Calculated properties

Formula & System & Theory & Remark & Result \\
\hline
amorphous In-Ga-Zn oxide (In:Ga:Zn = 1:1:2) & Zn atom (bonded to 4 O; 3.48 Å from the defect) at interstitial H (charge -1; as a hydroxyl; nearest metals Zn at 2.4 Å, Zn at 2.4 Å, Zn at 2.5 Å, Zn at 2.8 Å and In at 2.9 Å) & LAK on r2SCAN geometries & such values missed their lab check; a learned potential made the glass; it may ionize in a larger cell; metals trap two of the electrons, and in HSE06 such forms are almost never as stable as charge +1; includes a lasting rearrangement of the glass & ⁶⁷Zn quadrupolar coupling constant C_Q -10.1 MHz \\
a-InGaZnO (In:Ga:Zn = 2:1:3) & Zn atom (bonded to 4 O at 1.94 to 2.02 Å), pristine, quenched model 3 & HSE06 on r2SCAN geometries & such values missed their lab check; a learned potential made the glass & ⁶⁷Zn quadrupolar coupling constant C_Q 21.4 MHz \\
a-InGaZnO (In:Ga:Zn = 2:3:1) & Zn atom (bonded to 5 O at 1.92 to 2.39 Å), pristine, quenched model 4 & HSE06 on r2SCAN geometries & such values missed their lab check; a learned potential made the glass & ⁶⁷Zn quadrupolar coupling constant C_Q 21.7 MHz \\
a-InZnO (In:Zn = 2:1) & Zn atom (bonded to 4 O at 1.91 to 2.06 Å) (the higher in coupling of 2 such), pristine, quenched model 5 & DFT (r2SCAN) & such values missed their lab check; a learned potential made the glass & ⁶⁷Zn quadrupolar coupling constant C_Q 40.3 MHz; EFG asymmetry parameter η 0.43 \\
a-GaZnO (Ga:Zn = 1:5) & Zn atom (neighbours O at 1.86, 1.95, 1.96 and 2.10 Å; nearest metal Zn at 2.62 Å; 2.49 Å from the defect) at interstitial H (charge +1; as a hydroxyl; nearest metals Zn at 2.4 Å, Zn at 2.5 Å, Zn at 2.6 Å, Zn at 2.8 Å and Zn at 2.8 Å) & HSE06 on r2SCAN geometries & such values missed their lab check; a learned potential made the glass & ⁶⁷Zn quadrupolar coupling constant C_Q 26.1 MHz; EFG asymmetry parameter η 0.55 \\
a-InZnO (In:Zn = 1:2) & Zn atom (bonded to 4 O; 3.87 Å from the defect) at an O vacancy holding two H (charge +2; as one H on metal and a hydroxyl; the missing O was bonded to 1 In and 3 Zn; nearest metals Zn at 1.7 Å, In at 1.9 Å, Zn at 2.2 Å, Zn at 2.7 Å and In at 3.3 Å) & HSE06 on r2SCAN geometries & such values missed their lab check; a learned potential made the glass; the sign means little, as η is near 1 & ⁶⁷Zn quadrupolar coupling constant C_Q -13.5 MHz \\
a-InZnO (In:Zn = 1:3) & Zn atom (with a share of the trapped electrons; neighbours O at 1.95, 2.02 and 2.12 Å; nearest metal Zn at 2.48 Å; 1.62 Å from the defect) at an O vacancy (charge 0; the missing O was bonded to 4 Zn; nearest metals Zn at 1.6 Å, Zn at 1.8 Å, Zn at 1.9 Å, Zn at 2.1 Å and Zn at 3.5 Å) & HSE06 on r2SCAN geometries & such values missed their lab check; a learned potential made the glass & ⁶⁷Zn quadrupolar coupling constant C_Q 22.0 MHz; EFG asymmetry parameter η 0.56 \\
a-GaZnO (Ga:Zn = 1:2) & Zn atom (bonded to 4 O and 1 H; to 4 O without the defect; 1.82 Å from the defect) at an O vacancy holding one H (charge -1; as H on metal; the missing O was bonded to 4 Zn; nearest metals Zn at 1.8 Å, Zn at 1.8 Å, Zn at 2.0 Å, Zn at 2.2 Å and Ga at 3.1 Å) & DFT (r2SCAN) & such values missed their lab check; a learned potential made the glass; it may ionize in a larger cell; metals trap two of the electrons, and in HSE06 such forms are almost never as stable as charge +1 & ⁶⁷Zn quadrupolar coupling constant C_Q -13.1 MHz; EFG asymmetry parameter η 0.83 \\
a-InZnO (In:Zn = 1:1) & Zn atom (bonded to 4 O at 1.91 to 2.01 Å), pristine, quenched model 5 & DFT (r2SCAN) & such values missed their lab check; a learned potential made the glass; the sign means little, as η is near 1 & ⁶⁷Zn quadrupolar coupling constant C_Q -13.6 MHz; EFG asymmetry parameter η 0.96 \\
a-GaZnO (Ga:Zn = 5:1) & Zn atom (bonded to 5 O at 2.02 to 2.16 Å), pristine, quenched model 8 & DFT (r2SCAN) & such values missed their lab check; a learned potential made the glass & ⁶⁷Zn quadrupolar coupling constant C_Q 11.5 MHz; EFG asymmetry parameter η 0.46 \\
amorphous In-Ga-Zn oxide (In:Ga:Zn = 3:1:1) & Zn atom (bonded to 4 O; 2.29 Å from the defect) at an O vacancy (charge 0; the missing O was bonded to 2 In and 2 Zn; nearest metals Zn at 1.5 Å, In at 1.9 Å, In at 2.3 Å, Zn at 2.3 Å and Zn at 3.5 Å) & LAK on r2SCAN geometries & such values missed their lab check; a learned potential made the glass; it may ionize in a larger cell & ⁶⁷Zn quadrupolar coupling constant C_Q 26.6 MHz \\
a-GaZnO (Ga:Zn = 1:1) & Zn atom (bonded to 5 O; to 4 O without the defect; 3.87 Å from the defect) at an O vacancy holding two H (charge 0; as two H on metals; the missing O was bonded to 2 Ga and 1 Zn; nearest metals Ga at 1.8 Å, Zn at 2.0 Å, Zn at 3.0 Å, Zn at 3.1 Å and Ga at 3.2 Å) & HSE06 on r2SCAN geometries & such values missed their lab check; a learned potential made the glass; includes a lasting rearrangement of the glass & ⁶⁷Zn quadrupolar coupling constant C_Q 29.1 MHz \\
a-InGaZnO (In:Ga:Zn = 1:3:6) & Zn atom (bonded to 4 O; 3.95 Å from the defect) at interstitial H (charge +1; as a hydroxyl; nearest metals Zn at 2.5 Å, Zn at 2.5 Å, Zn at 2.6 Å, Ga at 3.1 Å and In at 3.6 Å) & HSE06 on r2SCAN geometries & such values missed their lab check; a learned potential made the glass; includes a lasting rearrangement of the glass & ⁶⁷Zn quadrupolar coupling constant C_Q -12.0 MHz \\
a-GaZnO (Ga:Zn = 2:1) & Zn atom (bonded to 5 O at 1.93 to 2.37 Å), pristine, quenched model 8 & HSE06 on r2SCAN geometries & such values missed their lab check; a learned potential made the glass & ⁶⁷Zn quadrupolar coupling constant C_Q 31.6 MHz \\
a-InGaZnO (In:Ga:Zn = 5:1:3) & Zn atom (bonded to 4 O; 2.91 Å from the defect) at an O vacancy with one H 3.7 Å away (charge +1; as H on metal; the missing O was bonded to 3 In and 1 Zn; the metals nearest to the vacant site are Zn at 1.6 Å, In at 2.1 Å, In at 2.6 Å, Zn at 3.0 Å and In at 3.0 Å) & LAK on r2SCAN geometries & such values missed their lab check; a learned potential made the glass & ⁶⁷Zn quadrupolar coupling constant C_Q -19.6 MHz \\
a-InZnO (In:Zn = 1:5) & Zn atom (bonded to 4 O; 3.35 Å from the defect) (the higher in coupling of 2 such) at an O vacancy (charge 0; the missing O was bonded to 2 In and 2 Zn; nearest metals In at 1.7 Å, Zn at 1.9 Å, Zn at 2.1 Å, In at 2.9 Å and Zn at 3.2 Å) & DFT (r2SCAN) & such values missed their lab check; a learned potential made the glass; it may ionize in a larger cell & ⁶⁷Zn quadrupolar coupling constant C_Q 15.8 MHz; EFG asymmetry parameter η 0.04 \\
amorphous InGaZnO4 & Zn atom (bonded to 4 O; 3.35 Å from the defect) at interstitial H (charge +1; as a hydroxyl; nearest metals In at 2.5 Å, Zn at 2.5 Å, Zn at 2.5 Å, Ga at 2.8 Å and Zn at 3.1 Å) & LAK on r2SCAN geometries & such values missed their lab check; a learned potential made the glass & ⁶⁷Zn quadrupolar coupling constant C_Q -29.7 MHz \\
amorphous In-Ga-Zn oxide (In:Ga:Zn = 2:1:2) & Zn atom (bonded to 4 O; to 5 O without the defect; 3.31 Å from the defect) at interstitial H (charge -1; as a hydroxyl; nearest metals Ga at 2.3 Å, Zn at 2.4 Å, In at 2.9 Å, Zn at 3.1 Å and In at 3.3 Å) & HSE06 on r2SCAN geometries & such values missed their lab check; a learned potential made the glass; the structure isn't a minimum in HSE06; metals trap two of the electrons, and in HSE06 such forms are almost never as stable as charge +1; includes a lasting rearrangement of the glass & ⁶⁷Zn quadrupolar coupling constant C_Q -16.6 MHz \\